Calculated properties

Within r2SCAN on HSE06 geometries, Be on Ga's site in beta-Ga2O3 (C2/m) (charge 0, spin 1/2, on the Ga site with 4 O at a mean 1.84 Å, about Cs symmetry, nucleus: Ga with 6 O at 1.94 to 2.09 Å, 4.19 Å from the atom with the most spin, mean of 2 alike) (remark: the isotropic part lacks core polarization; in a test radical the isotropic part was over 25% off the all-electron value) is found to have a ⁶⁹Ga isotropic hyperfine coupling of -5.71 MHz and a b(⁶⁹Ga) (axial hf term, A∥ = a + 2b) of 0.20 MHz.

adsorbed CH3CHOH on Rh(111) (cyclopentadienyl precoverage 1.9 nm⁻²) (1.57 nm² cell) was studied in r2SCAN+rVV10//rev-vdW-DF2 (remark: the same calculation in rev-vdW-DF2 missed its lab check on clean surfaces; the slab's lower magnetic state isn't used), where its ΔE_form with CH4, H2O and H2 gases as the energy reference equals 1.45 eV.

Within RPBE//rev-vdW-DF2, additional H adatom on Ru(10-15) already carrying 11.8 H atoms/nm² (1.69 nm² cell) (remark: the same calculation in rev-vdW-DF2 missed its lab check on clean surfaces) is found to have a formation energy with H2(g) as the reference state of -0.15 eV.

Within rev-vdW-DF2, NH2 on Mo(321) with 3.6 preadsorbed N(CH3)2 per nm² (1.11 nm² cell) (remark: this method missed its lab check on clean surfaces) is found to have a formation energy relative to NH3(g) and H2(g) of -1.21 eV and a change in adsorbate binding energy from the clean surface (positive = weakened, negative = strengthened) of 0.51 eV.